According to r2SCAN+rVV10, a shorted capacitor of tetragonal (P4mm) KNbO3 (001) between TiC(001) electrodes (17 cation planes thick, ending in KO, rock-salt TiC strained to fit the film, abrupt single-domain model, at the interface that the polarization points away from) (remark: not checked against measurements; the electrode is strained by up to 8.1%) has an areal number density of film K to electrode C contacts of 25.4 per nm², a minimum d(K–C) across the interface (film K, electrode C) of 3.32 Å and an average length of interfacial contacts between K atoms of the film and C atoms of the electrode of 3.32 Å.